* SrYCuFeO5 [P4/nmm, No. 129]: r2SCAN+U crystal density 5.65 g/cc, energy above the convex hull of competing phases 26 meV atom⁻¹
* NiTiTe2 [Pmna, No. 53]: r2SCAN+rVV10 crystal density 6.62 g/cc, cohesive energy per atom 4.38 eV/atom, total density of states (TDOS) at EF 0.235 per eV per atom
* Ga8C [C2]: DFT (r2SCAN) crystal density 5.75 g/cc, energy above the convex hull of competing phases 33 meV atom⁻¹
* NaRuAlH6 [F-43m, No. 216]: DFT (r2SCAN) crystal density 3.79 g/cc, cohesive energy per atom 2.93 eV/atom
* Ti2Ni3Bi3 [P21/m, No. 11]: r2SCAN+rVV10 crystal density 9.53 g/cc, energy above the convex hull of competing phases 91 meV atom⁻¹, cohesive energy per atom 4.25 eV/atom, total density of states (TDOS) at EF 0.44 per eV per atom
* FeNi2Sn3 [Cmmm, No. 65]: DFT (r2SCAN) crystal density 8.36 g/cc, energy above the convex hull of competing phases 97 meV atom⁻¹, total density of states (TDOS) at EF 0.46 per eV per atom
* Cr3WO6 [R3, No. 146]: r2SCAN+U crystal density 7.04 g/cc
* LaNbS4 [I4/mcm, No. 140]: r2SCAN+rVV10 crystal density 3.37 g/cc, energy above the convex hull of competing phases 237 meV atom⁻¹, cohesive energy per atom 5.35 eV/atom
* Mg3MoN4 [C2/m, No. 12]: DFT (r2SCAN) crystal density 3.89 g/cc, energy above the convex hull of competing phases 238 meV atom⁻¹, cohesive energy per atom 4.50 eV/atom
* Ba2OsC2 [P4122, No. 91]: DFT (r2SCAN) crystal density 6.65 g/cc, energy above the convex hull of competing phases 65 meV atom⁻¹, cohesive energy per atom 5.51 eV/atom, total density of states (TDOS) at EF 0.27 per eV per atom
* MgMnSn [F-43m]: DFT (r2SCAN) crystal density 4.55 g/cc, energy above the convex hull of competing phases 102 meV atom⁻¹, cohesive energy per atom 2.80 eV/atom
* GeIrF8 [P-31m, No. 162]: r2SCAN+rVV10 crystal density 5.91 g/cc, energy above the convex hull of competing phases 7 meV atom⁻¹, cohesive energy per atom 3.95 eV/atom
* Ca2Mg4NiSe7 [R-3m, No. 166]: DFT (r2SCAN) crystal density 4.37 g/cc, energy above the convex hull of competing phases 67 meV atom⁻¹, cohesive energy per atom 3.87 eV/atom
* Sr2Fe3PoO6 [I-42m]: DFT (r2SCAN) crystal density 4.51 g/cc, energy above the convex hull of competing phases 26 meV atom⁻¹, cohesive energy per atom 5.08 eV/atom
* CoNi2Zn [Fm-3m, No. 225]: DFT (r2SCAN) crystal density 8.86 g/cc, energy above the convex hull of competing phases 83 meV atom⁻¹, cohesive energy per atom 3.93 eV/atom, total density of states (TDOS) at EF 0.68 per eV per atom
* HfGeF8 [Pbcm, No. 57]: r2SCAN+rVV10 crystal density 5.76 g/cc, energy above the convex hull of competing phases 36 meV atom⁻¹, cohesive energy per atom 5.10 eV/atom
* Co5SiP2 [P1, No. 1]: r2SCAN+rVV10 crystal density 7.27 g/cc, energy above the convex hull of competing phases 49 meV atom⁻¹, cohesive energy per atom 5.03 eV/atom, total density of states (TDOS) at EF 0.38 per eV per atom
* CuMgCrTe3 [P-31m]: r2SCAN+rVV10 crystal density 5.88 g/cc, energy above the convex hull of competing phases 101 meV atom⁻¹, cohesive energy per atom 3.34 eV/atom
* Ag2Be2SnS5 [Cc, No. 9]: r2SCAN+rVV10 crystal density 4.43 g/cc, energy above the convex hull of competing phases 69 meV atom⁻¹, cohesive energy per atom 3.92 eV/atom
* Nb11MoSb4 [P-4m2, No. 115]: DFT (r2SCAN) crystal density 9.15 g/cc, energy above the convex hull of competing phases -2 meV atom⁻¹, cohesive energy per atom 5.76 eV/atom, total density of states (TDOS) at EF 0.28 per eV per atom
* Co7P25 [R-3, No. 148]: DFT (r2SCAN) crystal density 4.25 g/cc, energy above the convex hull of competing phases 52 meV atom⁻¹, cohesive energy per atom 4.07 eV/atom, total density of states (TDOS) at EF 0.24 per eV per atom
* TiSiOF6 [P-1, No. 2]: r2SCAN+rVV10 crystal density 2.63 g/cc, energy above the convex hull of competing phases 24 meV atom⁻¹, cohesive energy per atom 5.46 eV/atom
* Na2S4O6·2H2O [C2]: r2SCAN+rVV10 crystal density 2.22 g/cc, energy above the convex hull of competing phases 41 meV atom⁻¹, cohesive energy per atom 3.91 eV/atom
* Sr3VSb3 [Cmce, No. 64]: DFT (r2SCAN) crystal density 4.52 g/cc, energy above the convex hull of competing phases 82 meV atom⁻¹, cohesive energy per atom 3.48 eV/atom, total density of states (TDOS) at EF 0.29 per eV per atom